Simulation summary

We ran r²SCAN on an Al substitutional on Co (site 6 of 8) in Ru2Co4Cu (P3m1) (4.17% Al doping) and found that its lattice constant a is 2.592 Å, its lattice constant c is 28.76 Å, its mean distance from the doped site to its 12 nearest neighbours is 2.557 Å and its change in volume per atom is 0.541 %. We ran HSE06 on aluminum phosphide (AlP) (P42/mnm) and found that its lattice constant a is 6.642 Å, its lattice constant c is 3.889 Å, its density is 2.244 g/cm³, its mean distance to the nearest neighbour is 2.352 Å and its mean distance from P to its 4 nearest neighbours is 2.369 Å. When AlP (F-43m) is measured, the density is 2.42 g/cm³.